Simulation summary

SrZnBiSb (space group I4/mmm); r²SCAN+rVV10; net magnetic moment: 0.00 μB per atom